When yttrium at the scandium position (YSc) in RbScO₂ (I-42d) (site fraction 1/8) is calculated with r2SCAN, the length of lattice vector a is 6.003 angstrom, the unit cell dimension c is 8.597 angstrom, the mean dopant-site bond length (CN = 4) is 2.128 angstrom and the relative change in mean atomic volume is 1.850 %.